First-principles data

Formula, System, Method, Remark, Result
fluorine-terminated rutile SnO2(110) at 9.3 F nm⁻², "reaction Sn* + 4 F* + 3 iPrOH(g) → Sn vacancy + SnF(OiPr)3(g) + 3 HF(g) at a top Sn atom (originally bonded to 5 O and 1 F), 1.29 nm² cell", HSE06-D3(BJ)//r2SCAN+rVV10, r2SCAN+rVV10 missed its lab check on which materials etch; sensitive to the slab's thickness, ΔE_rxn per atom removed (overall reaction) 6.30 eV
zinc-blende silicon carbide, "defect pair of a H interstitial and substitutional B on the Si site, 3C polytype, charge 0, C3v symmetry, local vibrational mode: the highest of 2, mainly a stretch of C-H", r2SCAN meta-GGA, the neighbours' giving way would lower it by roughly 1%, 1D anharmonic fundamental frequency along this mode 3007 1/cm; anharmonic v = 0 → 2 transition wavenumber 5952 1/cm; anharmonic fundamental wavenumber with deuterium substituted for hydrogen 2207 1/cm; anharmonic isotopic frequency ratio ν_H/νD 1.362; (ν_anh − ν_harm)/ν_harm -2.6 %
amorphous indium-zinc oxide (2:1 In:Zn), "Zn atom (bonded to 4 O at 1.96 to 2.06 Å), defect-free, quenched sample 6", LAK on r2SCAN geometries, such values missed their lab check; a learned potential made the glass, ⁶⁷Zn NQCC (C_Q) -15.6 MHz
pristine W(110), "Si atom (bonded to 2 H and 2 I, and to 4 W of the surface) of intact adsorbed SiH2I2, coverage 0.88 per nm²", RPBE ΔSCF on r2SCAN+rVV10 geometries, "not checked against measurements; at best metastable, as a reacted form is lower", work-function-corrected Si 2p3/2 BE shift (adsorbate-free surface Φ added) relative to Si coordinated by 2 H and 2 I in gas-phase SiH2I2 -2.86 eV